With ωB97M-V/C-PCM//B3LYP-D4, we obtain for the cleavage of the Si–O bond in the borosilicate glass model cluster SiF3–OB(OH)2 by aqueous HF in the presence of H3O⁺ (explicit solvation by 3 extra waters, 1 molar etchant in preassociated form, associative channel) (remark: this method missed its lab check) a Gibbs free energy of association of the separated reactants into the reactant complex at 25 °C of 36.1 kJ mol⁻¹, a Gibbs energy of activation for TS1 measured from the separated reactants (Si-F formation and H transfer, 25 °C) of 68.1 kJ mol⁻¹, a Gibbs free energy of the first intermediate (adduct) relative to the separated reactants at 25 °C of 30.9 kJ mol⁻¹, a G_rel of intermediate 2 (adduct, 25 °C, reference: reactants at infinite separation) of 30.5 kJ mol⁻¹, a free energy at 25 °C of the third activated complex (cleavage of the Si-O bond) with the separated reactants taken as zero of 33.9 kJ mol⁻¹ and a free energy of the product complex with respect to the isolated reactants at 25 °C of 28.9 kJ mol⁻¹.
With r2SCAN-D4/SMD//B3LYP-D4, we obtain for the Si–N bond-breaking reaction between HF2⁻ and a cluster mimicking silicon nitride (Si(NH2)2F-NHSiH3) under aqueous conditions (no further explicit waters, etchant at 1 mol/L, associative path) (remark: this method missed its lab check; with so few waters the separated reactants lie too high, so the etchant seems too reactive) a Gibbs free energy of association of the separated reactants into the reactant complex at 25 °C of 8.9 kJ mol⁻¹, a ΔG‡(TS1) vs. separated reactants (Si–F formation, 25 °C) of 28.2 kJ mol⁻¹, a Gibbs free energy of the first intermediate (adduct) relative to the separated reactants at 25 °C of 0.9 kJ mol⁻¹, a ΔG‡(TS2, H transfer) measured from the separated reactants at 25 °C of 35.9 kJ mol⁻¹, a G_rel of intermediate 2 (adduct, 25 °C, reference: reactants at infinite separation) of 11.0 kJ mol⁻¹ and a free energy at 25 °C of the third activated complex (cleavage of the Si-N bond) with the separated reactants taken as zero of 26.2 kJ mol⁻¹.
With LC-ωPBE-D3(BJ)/SMD//B3LYP-D4, we obtain for the aqueous cleavage of the Si-N bond of Si(NHSiH3)(OSiH3)(OH)-NHSiH3 (a cluster model of silicon oxynitride) by water (helped by H3PO4) (3 further explicit waters, etchant at 1 mol/L, associative path) (remark: this method missed its lab check) a Gibbs free energy of association of the separated reactants into the reactant complex at 25 °C of 23.8 kJ mol⁻¹, a ΔG‡(TS1) vs. separated reactants (Si–O formation, 25 °C) of 51.2 kJ mol⁻¹, a Gibbs free energy of the first intermediate (adduct) relative to the separated reactants at 25 °C of 33.9 kJ mol⁻¹, a G_rel of intermediate 2 (adduct, 25 °C, reference: reactants at infinite separation) of 23.4 kJ mol⁻¹, a free energy at 25 °C of the third activated complex (cleavage of the Si-N bond) with the separated reactants taken as zero of 36.2 kJ mol⁻¹ and a free energy of the product complex with respect to the isolated reactants at 25 °C of -31.5 kJ mol⁻¹.
Calculations on the aqueous oxidation of the Ge-H bond of Ge(GeH3)2F-H (a cluster model of germanium) by HO2⁻ (3 further explicit waters, etchant at 1 mol/L, multistep oxidation) with PBE0-D3(BJ)/SMD//B3LYP-D4 (remark: this method missed its lab check) yield a Gibbs free energy of association of the separated reactants into the reactant complex at 25 °C of 14.4 kJ mol⁻¹, a relative Gibbs energy of the intermediate adduct (25 °C, separated reactants taken as zero) of -5.7 kJ mol⁻¹, a ΔG(25 °C) for separated reactants → TS2 (Ge–H and O–O cleavage with H–O formation and H transfer) of 90.8 kJ mol⁻¹ and a free energy of the product complex with respect to the isolated reactants at 25 °C of -373.0 kJ mol⁻¹.
With LC-ωPBE-D3(BJ)/SMD//B3LYP-D4, we obtain for the aqueous cleavage of the Hf-O bond of Hf(OH)3-OAl(OH)2(H2O) (a cluster model of doped or mixed HfO2) by OH⁻ (reactants plus 3 explicit H2O, etchant conc. 1 M, hydrolysis route) (remark: this method missed its lab check; includes the metal's uptake of water; the metal may hold too few waters; forms with a further bridge, which can be much lower, were left out) a Gibbs free energy of association of the separated reactants into the reactant complex at 25 °C of -102.2 kJ mol⁻¹, a G(TS) − ΣG(isolated reactants) for Hf–O bond cleavage at 25 °C of -56.4 kJ mol⁻¹ and a free energy of the product complex with respect to the isolated reactants at 25 °C of -95.4 kJ mol⁻¹.
With PBE0-D3(BJ)/SMD//B3LYP-D4, we obtain for the aqueous oxidation of the Si-Si bond of Si(SiH3)(OH)2-SiH3 (a cluster model of silicon) by H2O2 with H3O⁺ (stepwise oxidation mechanism, with 3 additional explicit waters, etchant as a preformed complex at 1 M) (remark: this method missed its lab check) a Gibbs free energy of association of the separated reactants into the reactant complex at 25 °C of -0.5 kJ mol⁻¹, a relative Gibbs energy of the intermediate adduct (25 °C, separated reactants taken as zero) of 53.6 kJ mol⁻¹, a Gibbs energy at 25 °C of the 2nd TS (forming bond Si–O, breaking bonds Si–Si and O–O, 3 hydrogen transfers) minus that of the separated reactants of 78.4 kJ mol⁻¹ and a free energy of the product complex with respect to the isolated reactants at 25 °C of -521.7 kJ mol⁻¹.
Calculations on aqueous Si-O bond rupture in the Si(OSiH3)2(NH2)-OSiH3 cluster model of Si oxynitride with OH⁻ as the etching species (3 added explicit waters, c(etchant) = 1 mol/L, along the associative path) with r2SCAN-D4/SMD//B3LYP-D4 (remark: this method missed its lab check) yield a Gibbs free energy of association of the separated reactants into the reactant complex at 25 °C of 33.3 kJ mol⁻¹, a ΔG‡(TS1) vs. separated reactants (Si–O formation, 25 °C) of 42.1 kJ mol⁻¹, a relative Gibbs energy of the intermediate adduct (25 °C, separated reactants taken as zero) of -3.3 kJ mol⁻¹, a Gibbs energy at 25 °C of the second transition state, where the silicon–oxygen bond breaks, referenced to infinitely separated reactants of 22.5 kJ mol⁻¹ and a free energy of the product complex with respect to the isolated reactants at 25 °C of -33.3 kJ mol⁻¹.
Calculations on Ge-H oxidation of GeH2(GeH3)-H (Ge cluster model) by CH3COOOH(aq) (etchant conc. 1 M, single-step oxidation, 3 added explicit H₂O) with ωB97M-V/SMD//B3LYP-D4 (remark: this method missed its lab check) yield a Gibbs free energy of association of the separated reactants into the reactant complex at 25 °C of 22.4 kJ mol⁻¹ and a free energy of the product complex with respect to the isolated reactants at 25 °C of -339.5 kJ mol⁻¹.
With r2SCAN-D4/SMD//B3LYP-D4, we obtain for the aqueous cleavage of the Si-N bond of Si(NH2)3-NHSiH3 (a cluster model of silicon nitride) by HF2⁻ with NH4⁺ (3 further explicit waters, etchant at 1 mol/L, its parts already together, associative path) (remark: this method missed its lab check) a Gibbs free energy of association of the separated reactants into the reactant complex at 25 °C of -0.3 kJ mol⁻¹, a ΔG‡(TS1) vs. separated reactants (Si–F formation, 25 °C) of 10.3 kJ mol⁻¹, a Gibbs free energy of the first intermediate (adduct) relative to the separated reactants at 25 °C of -42.5 kJ mol⁻¹, a G_rel of intermediate 2 (adduct, 25 °C, reference: reactants at infinite separation) of -14.6 kJ mol⁻¹, a ΔG‡ for H transfer via TS3 measured from the separated reactants at 25 °C of -4.0 kJ mol⁻¹ and a ΔG(separated reactants → adduct IM3) at 25 °C of -1.6 kJ mol⁻¹.
Calculations on Si–N bond cleavage in the silicon nitride cluster model Si(NH2)3-N(SiH3)2 by HF with acetic acid in aqueous solution (explicit solvation by 3 extra waters, 1 molar etchant in preassociated form, associative channel) with PBE0-D3(BJ)/SMD//B3LYP-D4 (remark: this method missed its lab check) yield a Gibbs free energy of association of the separated reactants into the reactant complex at 25 °C of -10.7 kJ mol⁻¹, a ΔG‡(TS1) vs. separated reactants (Si–F formation, 25 °C) of 6.5 kJ mol⁻¹, a Gibbs free energy of the first intermediate (adduct) relative to the separated reactants at 25 °C of -47.9 kJ mol⁻¹, a G_rel of intermediate 2 (adduct, 25 °C, reference: reactants at infinite separation) of -61.2 kJ mol⁻¹, a free energy of the Si–O bond-forming transition state TS3 relative to the isolated reactants at 25 °C of -30.7 kJ mol⁻¹ and a ΔG(separated reactants → adduct IM3) at 25 °C of -48.2 kJ mol⁻¹.
Calculations on the aqueous cleavage of the Si-O bond of SiF3-OH by acid hydrolysis with H3O⁺ (3 further explicit waters, etchant at 1 mol/L, associative path) with LC-ωPBE-D3(BJ)/SMD//B3LYP-D4 (remark: this method missed its lab check; probably too high, as the hydronium must stay beside the bond) yield a Gibbs free energy of association of the separated reactants into the reactant complex at 25 °C of 31.9 kJ mol⁻¹, a ΔG‡(TS1) vs. separated reactants (Si–O formation, 25 °C) of 56.4 kJ mol⁻¹, a Gibbs free energy of the first intermediate (adduct) relative to the separated reactants at 25 °C of 48.9 kJ mol⁻¹, a relative Gibbs energy of TS2 (2 H transfers, 25 °C, separated reactants = 0) of 67.3 kJ mol⁻¹, a G_rel of intermediate 2 (adduct, 25 °C, reference: reactants at infinite separation) of 48.3 kJ mol⁻¹ and a free energy at 25 °C of the third activated complex (cleavage of the Si-O bond) with the separated reactants taken as zero of 57.7 kJ mol⁻¹.
Calculations on the aqueous cleavage of the Si-O bond of Si(OH)2-O in the ring Si(OH)2O(SiH2O)3 (a cluster model of SiO2) by F⁻ (3 added explicit waters, c(etchant) = 1 mol/L, along the associative path) with r2SCAN-D4/SMD//B3LYP-D4 (remark: this method missed its lab check) yield a Gibbs free energy of association of the separated reactants into the reactant complex at 25 °C of 6.0 kJ mol⁻¹, a ΔG‡(TS1) vs. separated reactants (Si–F formation, 25 °C) of 28.0 kJ mol⁻¹, a relative Gibbs energy of the intermediate adduct (25 °C, separated reactants taken as zero) of 22.7 kJ mol⁻¹, a Gibbs energy at 25 °C of the second transition state, where the silicon–oxygen bond breaks, referenced to infinitely separated reactants of 49.8 kJ mol⁻¹ and a free energy of the product complex with respect to the isolated reactants at 25 °C of 18.3 kJ mol⁻¹.
With LC-ωPBE-D3(BJ)/SMD//B3LYP-D4, we obtain for aqueous Ti-O scission with HCl as the etching species (TiF3-OTi(OH)3 cluster for TiO2) (reactants plus 3 explicit H2O, preformed etchant complex conc. 1 M, incoming group attaches to the metal first) (remark: this method missed its lab check; includes the metal's uptake of water; the metal may hold too few waters; forms with a further bridge, which can be much lower, were left out) a Gibbs free energy of association of the separated reactants into the reactant complex at 25 °C of -16.8 kJ mol⁻¹, a ΔG‡(TS1) vs. separated reactants (Ti–Cl formation, 25 °C) of -6.2 kJ mol⁻¹, a Gibbs energy change at 25 °C from the separated reactants to the first intermediate (bond uncleaved, metal bearing a new group other than water) of -25.6 kJ mol⁻¹, a ΔG‡(TS2, H transfer) measured from the separated reactants at 25 °C of -1.9 kJ mol⁻¹, a G(INT2) − G(separated reactants) at 25 °C (bond intact, new non-aqua ligand on the metal) of -14.3 kJ mol⁻¹ and a free energy at 25 °C of the third activated complex (cleavage of the Ti-O bond) with the separated reactants taken as zero of 31.1 kJ mol⁻¹.
Calculations on the aqueous cleavage of the Ge-H bond of GeH(GeH3)2-H (a cluster model of germanium) by water (helped by F⁻) (direct reaction in 1 M etchant without forming an adduct, 3 extra explicit solvent waters) with r2SCAN-D4/SMD//B3LYP-D4 (remark: this method missed its lab check) yield a Gibbs free energy of association of the separated reactants into the reactant complex at 25 °C of 25.5 kJ mol⁻¹, a ΔG_TS relative to the free reactants at 25 °C (Ge–O formed, Ge–H broken, H transferred) of 144.6 kJ mol⁻¹ and a free energy of the product complex with respect to the isolated reactants at 25 °C of 24.6 kJ mol⁻¹.
With LC-ωPBE-D3(BJ)/SMD//B3LYP-D4, we obtain for the aqueous oxidation of the Ge-H bond of Ge(OH)3-H by H2O2 (3 further explicit waters, etchant at 1 mol/L, multistep oxidation) (remark: this method missed its lab check) a Gibbs free energy of association of the separated reactants into the reactant complex at 25 °C of 24.6 kJ mol⁻¹, a ΔG‡(TS1) relative to separated reactants (Ge–O formation + 2 H transfers, 25 °C) of 81.7 kJ mol⁻¹, a relative Gibbs energy of the intermediate adduct (25 °C, separated reactants taken as zero) of 79.5 kJ mol⁻¹, a Gibbs free energy change from the free reactants to the second transition state (H–O bond forms as the Ge–H and O–O bonds break) at 25 °C of 164.1 kJ mol⁻¹ and a free energy of the product complex with respect to the isolated reactants at 25 °C of -356.2 kJ mol⁻¹.
Calculations on the aqueous cleavage of the Si-N bond of Si(OH)3-NH2 (a cluster model of silicon nitride) by NH2OH (by its O) (3 added explicit waters, c(etchant) = 1 mol/L, along the associative path) with r2SCAN-D4/SMD//B3LYP-D4 (remark: this method missed its lab check) yield a Gibbs free energy of association of the separated reactants into the reactant complex at 25 °C of 10.9 kJ mol⁻¹, a ΔG‡(TS1) vs. separated reactants (Si–O formation, 25 °C) of 36.3 kJ mol⁻¹, a Gibbs free energy of the first intermediate (adduct) relative to the separated reactants at 25 °C of 11.6 kJ mol⁻¹, a G_rel of intermediate 2 (adduct, 25 °C, reference: reactants at infinite separation) of -8.2 kJ mol⁻¹, a free energy at 25 °C of the third activated complex (cleavage of the Si-N bond) with the separated reactants taken as zero of 10.8 kJ mol⁻¹ and a free energy of the product complex with respect to the isolated reactants at 25 °C of -34.5 kJ mol⁻¹.
Calculations on the aqueous reaction of HCl with Si(NH2)2(OH)–NHSiH3 (a molecular model of silicon nitride) to cleave the Si–N linkage (explicit solvation by 3 extra waters, 1 molar etchant in preassociated form, associative channel) with DLPNO-CCSD(T)/CBS//B3LYP-D4 plus ωB97M-V/SMD solvation (remark: this method missed its lab check) yield a Gibbs free energy of association of the separated reactants into the reactant complex at 25 °C of -36.2 kJ mol⁻¹, a ΔG‡(TS1) relative to separated reactants (Si–O formation + 3 H transfers, 25 °C) of 30.9 kJ mol⁻¹, a Gibbs free energy of the first intermediate (adduct) relative to the separated reactants at 25 °C of -89.8 kJ mol⁻¹, a relative Gibbs energy of TS2 (3 H transfers, 25 °C, separated reactants = 0) of 10.1 kJ mol⁻¹, a G_rel of intermediate 2 (adduct, 25 °C, reference: reactants at infinite separation) of -54.9 kJ mol⁻¹ and a free energy of the Si–Cl bond-forming transition state TS3 relative to the isolated reactants at 25 °C of 20.9 kJ mol⁻¹.
With LC-ωPBE-D3(BJ)/SMD//B3LYP-D4, we obtain for the B-O bond-breaking reaction in wet etching of borosilicate glass (modeled as a B(OH)2-OSi(OH)3 cluster) by aqueous HF (3 added explicit waters, c(etchant) = 1 mol/L, along the associative path) (remark: this method missed its lab check) a Gibbs free energy of association of the separated reactants into the reactant complex at 25 °C of 17.6 kJ mol⁻¹, a Gibbs energy of activation for TS1 measured from the separated reactants (B-F formation and H transfer, 25 °C) of 52.5 kJ mol⁻¹, a Gibbs free energy of the first intermediate (adduct) relative to the separated reactants at 25 °C of 20.7 kJ mol⁻¹, a G_rel of intermediate 2 (adduct, 25 °C, reference: reactants at infinite separation) of 32.2 kJ mol⁻¹, a free energy at 25 °C of the third activated complex (cleavage of the B-O bond) with the separated reactants taken as zero of 47.0 kJ mol⁻¹ and a free energy of the product complex with respect to the isolated reactants at 25 °C of 18.8 kJ mol⁻¹.
Calculations on OH⁻-induced Si–H bond rupture in Si(SiH3)2F-H (a molecular model of silicon) in aqueous media (3 added explicit waters, c(etchant) = 1 mol/L, along the associative path) with r2SCAN-D4/SMD//B3LYP-D4 (remark: this method missed its lab check) yield a Gibbs free energy of association of the separated reactants into the reactant complex at 25 °C of 33.2 kJ mol⁻¹, a relative Gibbs energy of the intermediate adduct (25 °C, separated reactants taken as zero) of -14.8 kJ mol⁻¹, a relative Gibbs free energy of transition state 2 at 25 °C (Si–H bond cleavage plus 2 H transfers, separated reactants = 0) of 13.9 kJ mol⁻¹ and a free energy of the product complex with respect to the isolated reactants at 25 °C of -98.1 kJ mol⁻¹.
Calculations on the aqueous cleavage of the Si-C bond of Si(OH)3-CH=CH2 (a cluster model of a low-k film, as made or after a plasma) by HF (3 added explicit waters, c(etchant) = 1 mol/L, along the associative path) with ωB97M-V/SMD//B3LYP-D4 (remark: this method missed its lab check) yield a Gibbs free energy of association of the separated reactants into the reactant complex at 25 °C of 21.0 kJ mol⁻¹, a Gibbs energy of activation for TS1 measured from the separated reactants (Si-F formation and H transfer, 25 °C) of 60.6 kJ mol⁻¹, a relative Gibbs energy of the intermediate adduct (25 °C, separated reactants taken as zero) of 57.4 kJ mol⁻¹, a Gibbs free energy of TS2 (Si–C bond cleavage with H transfer) relative to the separated reactants at 25 °C of 135.8 kJ mol⁻¹ and a free energy of the product complex with respect to the isolated reactants at 25 °C of -97.9 kJ mol⁻¹.
With r2SCAN-D4/SMD//B3LYP-D4, we obtain for the cleavage of the Si–H bond in the Si(GeH3)F2–H cluster model of SiGe by OH⁻ in aqueous solution (3 added explicit waters, c(etchant) = 1 mol/L, along the associative path) (remark: this method missed its lab check) a Gibbs free energy of association of the separated reactants into the reactant complex at 25 °C of 32.2 kJ mol⁻¹, a Gibbs free energy of the first intermediate (adduct) relative to the separated reactants at 25 °C of -54.9 kJ mol⁻¹, a Gibbs energy at 25 °C of the second transition state, where the silicon–hydrogen bond breaks, referenced to infinitely separated reactants of 7.2 kJ mol⁻¹, a G(INT2) − G(separated reactants) at 25 °C (bond broken, new group on the center) of 1.7 kJ mol⁻¹ and a free energy of the product complex with respect to the isolated reactants at 25 °C of -144.5 kJ mol⁻¹.
With PBE0-D3(BJ)/SMD//B3LYP-D4, we obtain for aqueous-phase Si–C bond cleavage by H2O in a SiF3-CH3 cluster model of low-k organosilicate glass (associative pathway in pure water, 3 extra explicit H2O) (remark: this method missed its lab check) a Gibbs free energy of association of the separated reactants into the reactant complex at 25 °C of 23.1 kJ mol⁻¹, a ΔG‡(TS1) vs. separated reactants (Si–O formation, 25 °C) of 35.6 kJ mol⁻¹, a relative Gibbs energy of the intermediate adduct (25 °C, separated reactants taken as zero) of 32.0 kJ mol⁻¹, a G(TS2) − ΣG(isolated reactants) for Si–C breaking with 2 H transfers at 25 °C of 147.9 kJ mol⁻¹ and a free energy of the product complex with respect to the isolated reactants at 25 °C of -50.4 kJ mol⁻¹.
Calculations on aqueous Sc-O scission with HF as the etching species (Sc(OH)2(H2O)-OSc(OH)2(H2O) cluster for Sc2O3) (plus 3 explicit H2O, etchant conc. 1 M, route beginning with attachment of the incoming group to the metal) with r2SCAN-D4/SMD//B3LYP-D4 (remark: this method missed its lab check; includes the metal's uptake of water; the metal may hold too few waters; forms with a further bridge, which can be much lower, were left out) yield a Gibbs free energy of association of the separated reactants into the reactant complex at 25 °C of -75.9 kJ mol⁻¹, a ΔG‡(TS1) vs. separated reactants (Sc–F formation, 25 °C) of -47.0 kJ mol⁻¹, a Gibbs energy change at 25 °C from the separated reactants to the first intermediate (bond uncleaved, metal bearing a new group other than water) of -116.8 kJ mol⁻¹, a relative Gibbs energy of TS2 (2 H transfers, 25 °C, separated reactants = 0) of -85.4 kJ mol⁻¹, a G(INT2) − G(separated reactants) at 25 °C (bond intact, new non-aqua ligand on the metal) of -81.0 kJ mol⁻¹ and a free energy at 25 °C of the third activated complex (cleavage of the Sc-O bond) with the separated reactants taken as zero of -68.4 kJ mol⁻¹.
With LC-ωPBE-D3(BJ)/SMD//B3LYP-D4, we obtain for the aqueous oxidation of the Si-Si bond of Si(SiH3)(CH3)(OH)-SiH3 (a cluster model of silicon with carbon) by H2O2 (3 additional explicit water molecules, 1 M etchant, stepwise oxidation) (remark: this method missed its lab check) a Gibbs free energy of association of the separated reactants into the reactant complex at 25 °C of 25.3 kJ mol⁻¹, a ΔG‡(TS1) relative to separated reactants (Si–O formation + 2 H transfers, 25 °C) of 107.7 kJ mol⁻¹, a relative Gibbs energy of the intermediate adduct (25 °C, separated reactants taken as zero) of 107.4 kJ mol⁻¹, a Gibbs energy at 25 °C of the 2nd TS (forming bond Si–O, breaking bonds Si–Si and O–O, 2 hydrogen transfers) minus that of the separated reactants of 142.1 kJ mol⁻¹ and a free energy of the product complex with respect to the isolated reactants at 25 °C of -504.1 kJ mol⁻¹.
Calculations on SiGe oxide etching by acid hydrolysis with H3O⁺(aq) (cluster Ge(OH)3-OSi(OH)3, Ge-O bond broken) (3 added explicit waters, c(etchant) = 1 mol/L, along the associative path) with LC-ωPBE-D3(BJ)/SMD//B3LYP-D4 (remark: this method missed its lab check; probably too high, as the hydronium must stay beside the bond) yield a Gibbs free energy of association of the separated reactants into the reactant complex at 25 °C of 25.7 kJ mol⁻¹, a Gibbs free energy of the first intermediate (adduct) relative to the separated reactants at 25 °C of 51.7 kJ mol⁻¹, a G_rel of intermediate 2 (adduct, 25 °C, reference: reactants at infinite separation) of 71.2 kJ mol⁻¹ and a free energy of the product complex with respect to the isolated reactants at 25 °C of 42.6 kJ mol⁻¹.
Calculations on the aqueous-phase H2O2 oxidation of the Ge-Ge bond in a GeH(GeH3)(SiH3)-GeH3 cluster representing SiGe (etchant conc. 1 M, single-step oxidation, 3 added explicit H₂O) with r2SCAN-D4/SMD//B3LYP-D4 (remark: this method missed its lab check) yield a Gibbs free energy of association of the separated reactants into the reactant complex at 25 °C of 26.9 kJ mol⁻¹, a Gibbs energy of the transition state relative to the separated reactants (2 Ge-O bonds form, Ge-Ge breaks, O-O breaks and H transfer, 25 °C) of 114.6 kJ/mol and a free energy of the product complex with respect to the isolated reactants at 25 °C of -312.7 kJ mol⁻¹.
With LC-ωPBE-D3(BJ)/SMD//B3LYP-D4, we obtain for HF2⁻ attack on a Si(NH2)3-N(CH3)2 cluster representing SiCN with Si–N bond rupture in aqueous medium (3 added explicit waters, c(etchant) = 1 mol/L, along the associative path) (remark: this method missed its lab check) a Gibbs free energy of association of the separated reactants into the reactant complex at 25 °C of 5.3 kJ mol⁻¹, a ΔG‡(TS1) vs. separated reactants (Si–F formation, 25 °C) of 24.7 kJ mol⁻¹, a relative Gibbs energy of the intermediate adduct (25 °C, separated reactants taken as zero) of -20.7 kJ mol⁻¹, a Gibbs energy at 25 °C of the second transition state, where the silicon–nitrogen bond breaks, referenced to infinitely separated reactants of -9.5 kJ mol⁻¹ and a free energy of the product complex with respect to the isolated reactants at 25 °C of -31.9 kJ mol⁻¹.
Calculations on Ge-Si cleavage by aqueous HF/CH3COOH in a Ge(SiH3)(OH)2-SiH3 cluster representing SiGe (explicit solvation by 3 extra waters, 1 molar etchant in preassociated form, associative channel) with ωB97M-V/C-PCM//B3LYP-D4 (remark: this method missed its lab check) yield a Gibbs free energy of association of the separated reactants into the reactant complex at 25 °C of 34.7 kJ mol⁻¹, a ΔG‡(TS1) relative to separated reactants (Ge–F formation + 2 H transfers, 25 °C) of 80.3 kJ mol⁻¹, a relative Gibbs energy of the intermediate adduct (25 °C, separated reactants taken as zero) of 49.4 kJ mol⁻¹, a Gibbs free energy of TS2 (Ge–Si bond cleavage with H transfer) relative to the separated reactants at 25 °C of 154.0 kJ mol⁻¹ and a free energy of the product complex with respect to the isolated reactants at 25 °C of -16.7 kJ mol⁻¹.
With r2SCAN-D4/SMD//B3LYP-D4, we obtain for H2O2-driven Si–Ge bond oxidation involving H3O⁺ in aqueous medium for a cluster mimicking SiGe (Si(GeH3)(OH)2-GeH3) (stepwise oxidation mechanism, with 3 additional explicit waters, etchant as a preformed complex at 1 M) (remark: this method missed its lab check) a Gibbs free energy of association of the separated reactants into the reactant complex at 25 °C of 1.2 kJ mol⁻¹, a ΔG‡(TS1) relative to separated reactants (Si–O formation + 2 H transfers, 25 °C) of 48.4 kJ mol⁻¹, a relative Gibbs energy of the intermediate adduct (25 °C, separated reactants taken as zero) of 40.4 kJ mol⁻¹, a Gibbs free energy of TS2 (Ge–O bond formation, Si–Ge and O–O bond cleavage, H transfer) relative to the separated reactants at 25 °C of 37.6 kJ mol⁻¹ and a free energy of the product complex with respect to the isolated reactants at 25 °C of -465.4 kJ mol⁻¹.
Calculations on the aqueous cleavage of the Si-O bond of Si-OH at a corner of the cage Si4O6, whose other corners bear H (a cluster model of SiO2) by H3PO4 (3 added explicit waters, c(etchant) = 1 mol/L, along the associative path) with LC-ωPBE-D3(BJ)/SMD//B3LYP-D4 (remark: this method missed its lab check) yield a Gibbs free energy of association of the separated reactants into the reactant complex at 25 °C of 15.2 kJ mol⁻¹, a Gibbs free energy of the first intermediate (adduct) relative to the separated reactants at 25 °C of 31.0 kJ mol⁻¹, a ΔG‡(TS2, H transfer) measured from the separated reactants at 25 °C of 39.7 kJ mol⁻¹, a G_rel of intermediate 2 (adduct, 25 °C, reference: reactants at infinite separation) of 39.7 kJ mol⁻¹, a free energy at 25 °C of the third activated complex (cleavage of the Si-O bond) with the separated reactants taken as zero of 53.5 kJ mol⁻¹ and a free energy of the product complex with respect to the isolated reactants at 25 °C of 36.0 kJ mol⁻¹.
With ωB97M-V/C-PCM//B3LYP-D4, we obtain for the aqueous cleavage of the As-O bond of As(OH)2-OAs(OH)2 (a cluster model of the native oxide of a III-V compound of As) by HF2⁻ (direct reaction in 1 M etchant without forming an adduct, 3 extra explicit solvent waters) (remark: this method missed its lab check) a Gibbs free energy of association of the separated reactants into the reactant complex at 25 °C of -0.6 kJ mol⁻¹, a Gibbs energy at 25 °C of the activated complex (forming As···F, breaking As···O, transfer of H) minus that of the isolated reactants of 49.2 kJ mol⁻¹ and a free energy of the product complex with respect to the isolated reactants at 25 °C of 2.1 kJ mol⁻¹.
Calculations on the aqueous cleavage of the Si-N bond of Si(NH2)3-NHSiH3 (a cluster model of silicon nitride) by water (helped by acetic acid) (3 added explicit waters, c(etchant) = 1 mol/L, along the associative path) with ωB97M-V/SMD//B3LYP-D4 (remark: this method missed its lab check) yield a Gibbs free energy of association of the separated reactants into the reactant complex at 25 °C of 1.6 kJ mol⁻¹, a ΔG‡(TS1) vs. separated reactants (Si–O formation, 25 °C) of 25.3 kJ mol⁻¹, a Gibbs free energy of the first intermediate (adduct) relative to the separated reactants at 25 °C of 1.1 kJ mol⁻¹, a G_rel of intermediate 2 (adduct, 25 °C, reference: reactants at infinite separation) of -6.4 kJ mol⁻¹, a ΔG‡ for H transfer via TS3 measured from the separated reactants at 25 °C of 11.2 kJ mol⁻¹ and a ΔG(separated reactants → adduct IM3) at 25 °C of -26.8 kJ mol⁻¹.